## monoclinic indium gallium zinc oxide (InGaZnO₄) (P2/m), vacancy–aluminum complex (V(Ga)–Al(Zn)), with its cations ordered, net spin 1 μB at charge +1 and 0 μB at charge 0
HSE06 results
remark: one charge is never the lowest (negative U); the carrier changes its orbital on the way; such barriers missed their lab check, and real ones can be far lower
classical barrier for electron capture at charge state +1 (configuration-coordinate diagram): 0.00 eV
electron capture barrier from Marcus theory (initial charge state +1): 0.00 eV
Marcus-theory energy barrier to hole capture, initial charge 0: 0.01 eV

## cubic carbon (C) (Fd3̄m), hydrogen–boron complex (Hᵢ–B(C)), net spin 0 μB at charge 0 and 1 μB at charge -1
HSE06 results
remark: the pair isn't bound at some charges; the carrier changes its orbital on the way; one vibration describes it poorly; from an extrapolated curve; such barriers missed their lab check, and real ones can be far lower
classical barrier for electron capture at charge state 0 (configuration-coordinate diagram): 1.92 eV
electron capture barrier from Marcus theory (initial charge state 0): 0.18 eV

## HfSiO4 (I41/amd), N on O's site, net spin 0 μB at charge +1 and 1 μB at charge 0
r2SCAN results
remark: one charge is never the lowest (negative U); the same atoms are lower as another defect; the spin is unsure; a lower electronic state was found; one vibration describes it poorly; from an extrapolated curve; such barriers missed their lab check, and real ones can be far lower
classical barrier for electron capture at charge state +1 (configuration-coordinate diagram): 0.13 eV

## beta-Si3N4 (P63/m), C on N's site next to a vacancy of N, on the N site with 3 Si neighbours at a mean 1.73 Å and the N site with 3 Si neighbours at a mean 1.74 Å, net spin 0 μB at charge 0 and 1 μB at charge -1
DD-r2SCAN results
remark: one vibration describes it poorly; from an extrapolated curve; such barriers missed their lab check, and real ones can be far lower
classical barrier for electron capture at charge state 0 (configuration-coordinate diagram): 0.30 eV

## monoclinic hafnium(IV) oxide, lithium–strontium complex (Liᵢ–Sr(Hf)), net spin 1 μB at charge 0 and 0 μB at charge -1, in a metastable form at charge -1
HSE06 results
remark: one charge is never the lowest (negative U); the host also self-traps holes; from an extrapolated curve; such barriers missed their lab check, and real ones can be far lower
classical hole-capture energy barrier from the crossing of the configuration-coordinate curves, initial charge -1: 0.03 eV
Marcus-theory energy barrier to hole capture, initial charge -1: 0.04 eV

## zinc-blende ZnS, hydrogen interstitial, net spin 1 μB at charge 0 and 0 μB at charge -1
HISS results
remark: one charge is never the lowest (negative U); such barriers missed their lab check, and real ones can be far lower
classical barrier for electron capture at charge state 0 (configuration-coordinate diagram): 0.41 eV
electron capture barrier from Marcus theory (initial charge state 0): 0.16 eV
classical hole-capture energy barrier from the crossing of the configuration-coordinate curves, initial charge -1: 0.57 eV
Marcus-theory energy barrier to hole capture, initial charge -1: 0.19 eV

## 3C-carborundum (F4̄3m), boron on the carbon site, net spin 2 μB at charge +1 and 1 μB at charge 0
HISS results
remark: from an extrapolated curve; such barriers missed their lab check, and real ones can be far lower
classical barrier for electron capture at charge state +1 (configuration-coordinate diagram): 1.53 eV

## hexagonal La2O3 (P-3m1), Bi on La's site, net spin 1 μB at charge +1 and 0 μB at charge 0
HISS results
remark: one charge is never the lowest (negative U); such barriers missed their lab check, and real ones can be far lower
classical barrier for electron capture at charge state +1 (configuration-coordinate diagram): 2.46 eV

## c-diindium trioxide, rhenium on the indium site, on the In site with 6 O neighbours at a mean 2.18 Å, net spin 2 μB at charge +2 and 3 μB at charge +1, in a metastable form at charge +2
HSE06 results
remark: such barriers missed their lab check, and real ones can be far lower
classical barrier for electron capture at charge state +2 (configuration-coordinate diagram): 0.01 eV
electron capture barrier from Marcus theory (initial charge state +2): 0.00 eV

## rhombohedral lanthanum aluminium oxide (R3̄c), vanadium on the aluminum site, net spin 1 μB at charge +1 and 2 μB at charge 0
HSE06 results
remark: from an extrapolated curve; such barriers missed their lab check, and real ones can be far lower
classical hole-capture energy barrier from the crossing of the configuration-coordinate curves, initial charge 0: 0.77 eV

## cubic boron nitride (BN) (F4̄3m), chromium on the boron site, net spin 2 μB at charge +1 and 3 μB at charge 0
HSE06 results
remark: the carrier changes its orbital on the way; from an extrapolated curve; such barriers missed their lab check, and real ones can be far lower
classical barrier for electron capture at charge state +1 (configuration-coordinate diagram): 2.11 eV

## elemental silicon (Si), antimony–antimony complex (Sb(Si)–Sb(Si)), net spin 0 μB at charge +2 and 1 μB at charge +1
DD-r2SCAN results
remark: the pair isn't bound at some charges; depends on the cell's size; from an extrapolated curve; such barriers missed their lab check, and real ones can be far lower
classical hole-capture energy barrier from the crossing of the configuration-coordinate curves, initial charge +1: 2.40 eV